DFT results

formula & symmetry & case & theory & remark & result \\
\hline
hydrogenated amorphous silicon carbonitride (a-SiCN:H, 21 at.% H, Si$_{46}$N$_{32}$C$_{26}$H$_{28}$ cell) & - & one Ne atom, bottleneck in one cell, ring of 8 Si + 4 C + 4 N, center 1.64 Å from the closest atom of the pristine glass, closest contact d(Ne–H) = 1.97 Å & transition-state theory on r²SCAN+rVV10 & not checked against measurements; the glass is a bond-switching model; the top is approximate, as no saddle converged; uncertain by an order of magnitude or more; a real film may be far more permeable & log_10 of the 25 °C dilute-gas permeability through that cell, expressed in mol s⁻¹ m⁻¹ Pa⁻¹ -26.2; log_10 of the 200 °C dilute-gas permeability through that cell, expressed in mol s⁻¹ m⁻¹ Pa⁻¹ -21.6; log_10 of the 400 °C dilute-gas permeability through that cell, expressed in mol s⁻¹ m⁻¹ Pa⁻¹ -19.3 \\
rutile SnO2 & P42/mnm & vacancy of Sn next to interstitial H, charge -3, C1 but nearly Cs symmetry, local vibrational mode: the highest of 3 found about its light atoms, mainly a stretch of O-H & RPBE at r²SCAN's lattice & further local modes may be missing & ω$_{harm}$ 3444 1/cm \\
rock-salt magnesia & - & erbium replacing magnesium ($\mathrm{Er_{Mg}}$), 1E20 defects/cc, defect charge +1, free-carrier scattering off & PBEsol (partly with r²SCAN force constants) + T-matrix and Boltzmann transport & the same calculation in r2SCAN missed its lab check on dopants that give free carriers & average phonon-defect relaxation rate 1/τ at 2 THz, mass mismatch only 7.9 ns⁻¹; average phonon-defect relaxation rate 1/τ at 3 THz, mass mismatch only 270 ns⁻¹; average phonon-defect relaxation rate 1/τ at 4 THz, mass mismatch only 240 ns⁻¹; average phonon-defect relaxation rate 1/τ at 6 THz, mass mismatch only 48 ns⁻¹; average phonon-defect relaxation rate 1/τ at 8 THz, mass mismatch only 25 ns⁻¹; average phonon-defect relaxation rate 1/τ at 12 THz, mass mismatch only 20 ns⁻¹ \\
gas-phase dissociative ionization e⁻ + TiCp(OH)3 → Ti(OH)3⁺ + Cp + 2 e⁻ & - & - & PBE0-D3(BJ)//ωB97X-D3(BJ) & not checked against measurements & thermodynamic energy threshold E$_{thr}$ at 0 K 10.21 eV \\
clean (2×1)-reconstructed Si$_{0.75}$Ge$_{0.25}$(001) & - & reaction Si2H6(g) → Si2H5* + H* (dissociative adsorption) at the two atoms of one dimer (bare Si and bare Si), periodic surface cell, 2.41 nm² & rev-vdW-DF2//r²SCAN+rVV10 & r2SCAN+rVV10 missed its lab check on barriers; one random arrangement of the alloy & E$_{a}$ from the adsorbed state 0.28 eV; E$_{TS}$ relative to separated reactants -0.31 eV; backward reaction barrier 1.92 eV; ΔE‡_overall, largest rise from any state to a subsequent one 0.28 eV \\
interstitial hydrogen in amorphous indium gallium zinc oxide (In:Ga:Zn = 1:1:2) & - & q = -1, H–Zn = 1.69 Å, H–In = 1.90 Å, nearest O at 2.60 Å from H & r2SCAN & a learned potential made the glass; this method's wavenumbers just missed their lab check & highest harmonic vibrational frequency of H 1370 1/cm; Bader charge of H -0.42 e \\
activated complex through which MoO$_{2}$Br$_{2}$ and SiCl$_{4}$ exchange ligands in the gas phase to form MoO$_{2}$BrCl and SiBrCl$_{3}$ & - & on the singlet potential energy surface & ωB97X-D3(BJ) & - & magnitude of ν$_{imag}$ 62 1/cm; q$_{Hirshfeld}$ (first reactant fragment) 0.07 e \\
cubic titanium mononitride (TiN) & Fm$\bar{3}$m & I bound to the N vacancy, I coordination: 6 Ti + 12 N, incl. E$_{f}$ of the N vacancy, μ_I from I2(g), μ_N from elemental N & r2SCAN & not checked against measurements; the small cell strains the trapped impurity, raising its energy & solution energy E$_{sol}$ excluding zero-point energy 11.53 eV; ZPE-corrected solution energy 11.57 eV \\
gallium zinc oxide (amorphous, 1 Ga per 1 Zn) & - & Zn atom (bonded to 5 O; 3.44 Å from the defect) at interstitial H (charge -1; as H on metal; nearest metals Zn at 1.6 Å, Ga at 2.6 Å, Zn at 2.6 Å, Zn at 3.0 Å and Ga at 3.1 Å) & LAK on r²SCAN geometries & such values missed their lab check; a learned potential made the glass; usually not the lowest form at this charge & zinc-67 quadrupolar coupling C_Q 16.9 MHz \\
Cu & Fm-3m & Al-Cl pair (Al on Cu's site and Cl on Cu's site), 108-site supercell, 2.94 Å apart, on lattice sites 2.53 Å apart, sharing no host neighbours & r2SCAN & this method missed its lab check on indium's pairs in Cu and Ag & E$_{bind}$ (> 0 attractive, < 0 repulsive) -0.127 eV \\
cubic ordered In$_{0.75}$Al$_{0.25}$As & P$\bar{4}$3m & ruthenium replacing aluminum ($\mathrm{Ru_{Al}}$), atomically ordered alloy & HSE06 & - & zero-phonon line for hole capture in charge state 0 0.74 eV; lattice relaxation energy for hole capture by the 0 charge state 0.19 eV; average phonon energy for hole capture in charge state 0 21 meV; Huang–Rhys factor S (lower bound, hole capture, q = 0) 9.1; classical NMP hole-capture barrier (initial charge state 0) 0.40 eV; peak photon energy emitted if hole capture by the 0 charge state is radiative 0.55 eV \\
monoclinic (P21/c) ZrO2 with Al on 6.25% of the cation sites and compensating vacancies on 1.56% of the O sites & - & stress-free, one quasi-random Zr30Al2O63 cell & r²SCAN+rVV10 & - & average Z*$_{Born}$(Al) 3.34 e; average Z*$_{Born}$(Zr) 5.24 e; average Z*$_{Born}$(O) -2.60 e \\
surface reaction CCF$_{2}$_ads → CCF_ads + F_ads on single-crystal Ir(111) & - & - & rev-vdW-DF2 & - & transition-state C–F bond length for the bond being broken 1.92 angstrom; abs(ν$_{imag}$) at the TS, rigid slab 284 1/cm; net QTAIM charge on the adsorbate in the transition state -0.78 e; zero-point energy correction to the forward activation energy -0.05 eV \\
surface-bound CH$_{3}$O on the mixed Ru/Si-terminated (110) plane of RuSi with the CsCl crystal structure & - & cell cross-section 0.97 nm^2 & rev-vdW-DF2 & - & surface work function at 5.1 adsorbates/nm² 3.67 eV; average QTAIM (Bader) charge per adsorbate at 5.1 nm⁻² -0.79 e; surface work function at 6.2 adsorbates/nm² 3.72 eV; average QTAIM (Bader) charge per adsorbate at 6.2 nm⁻² -0.79 e; surface work function at 8.2 adsorbates/nm² 3.63 eV; average QTAIM (Bader) charge per adsorbate at 8.2 nm⁻² -0.79 e \\
gas-phase dissociative electron attachment e⁻ + Ru(iPrCp)2 → Ru(iPrCp)⁻ + iPrCp & - & - & B2GP-PLYP-D3(BJ)//ωB97X-D3(BJ) & not checked against measurements; a ground state's spin is unsure & thermodynamic energy threshold E$_{thr}$ at 0 K 5.86 eV \\
interstitial Ag near the interface of amorphous HfO2 on amorphous In3GaZn2O8 & - & 0.5 Å into the amorphous In3GaZn2O8 from interface 2, bonded to 4 O at charge +3, bonded to 3 O + 1 Zn at charge +1 & HSE06 & one site in one model; includes a wider rearrangement of the stack; this method missed its lab check & effective U for charge state +2 0.17 eV \\